First-principles data

PtSrH$_{2}$ (space group R$\bar{3}$m, #166) by DFT-PBEsol -> hole conductivity effective mass (directional harmonic mean) 0.459 m0, G$_{VRH}$ 15.13 GPa, E$_{Hill}$ 40.78 GPa, C$_{11}$ 74.54 GPa, C$_{12}$ 34.36 GPa
Hg$_{3}$PbMg$_{2}$Se$_{3}$Te$_{3}$ (space group Cm, #8) by TASK -> hole conductivity effective mass (directional harmonic mean) 0.286 m0
Ba$_{3}$SeTe$_{2}$ (space group Immm, #71) by rev-vdW-DF2 -> hole conductivity effective mass (directional harmonic mean) 0.339 m0, G$_{VRH}$ 20.64 GPa, E$_{Hill}$ 51.44 GPa, Hill-averaged Poisson ratio 0.246, polycrystalline longitudinal sound velocity 3.502 km s⁻¹
SrSnNb2O8 (space group C2/m) by DFT-PBEsol (remark: doubtful) -> hole conductivity effective mass (directional harmonic mean) 1.690 m0